DFT results

With DFT (PBEsol), we obtain for monoclinic yttrium pyrosilicate (P21/m) (+6.75% shear strain between [001] and [010]) a conduction-band effective mass of 0.47 mₑ.